Q: What does r2SCAN on HSE06 geometries give for a vacancy of In next to a vacancy of O in bixbyite In2O3 (Ia-3) (charge 0, spin 1/2, on the In site with 6 O at a mean 2.19 Å, about C1 symmetry, nucleus: In with 6 O at 2.13 to 2.25 Å, 2.25 Å from the atom with the most spin) (remark: this charge is never the stable one; the isotropic part lacks core polarization)?
A: The isotropic ¹¹⁵In hyperfine coupling a is -73.2 MHz and the axial ¹¹⁵In hyperfine coupling b (A∥ = a + 2b) is -2.69 MHz.

Q: What does DFT-HSE06 give for a vanadium-on-Ga substitution in ZnGaInO4 (P2/m) (Ga and Zn ordered in rows, charge +1, spin 1/2, about Cs symmetry, nucleus: In with 6 O at 2.14 to 2.22 Å, 3.63 Å from the atom with the most spin, mean of 2 alike) (remark: the isotropic part lacks core polarization)?
A: The isotropic ¹¹⁵In hyperfine coupling a is 40.5 MHz and the axial ¹¹⁵In hyperfine coupling b (A∥ = a + 2b) is 2.14 MHz.